Formula & Space group & Theory & Remark & Result \\
\hline
In$_2$Te$_2$Se & Cc & r2SCAN+rVV10 and r2SCAN & - & C44 7.1 GPa; C55 11.2 GPa; C66 16.6 GPa; C15 4.2 GPa; C25 -5.0 GPa; C35 -1.8 GPa \\
Y$_2$CuFeO$_6$ (yttrium copper iron oxide) & P2$_1$/c & r2SCAN+U & without LO-TO splitting & highest optical phonon frequency at Γ 587 cm^-1 \\
thorium oxyselenide & P4/nmm & r2SCAN + spin-orbit coupling & The undoped crystal's own electrons and holes change the coefficient by 10 μV/K or more up to 10¹⁸ per cm³ at 900 K, and the second set's often at heavier doping and lower temperature too. Those values hang on the gap, and on giving electrons and holes the same relaxation time. r2SCAN usually makes a gap too narrow. HSE06 gives these bands a gap of 1.36 eV & thermopower of the undoped material at 600 K assuming DOS-proportional scattering -94 μV K⁻¹; thermopower of the undoped material at 900 K assuming DOS-proportional scattering -188 μV K⁻¹ \\
Be$_2$Ge$_2$AsP$_3$ & C2 & r²SCAN & - & specific isochoric heat capacity c$_v$ at T = 298 K 0.484 J g⁻¹ K⁻¹ \\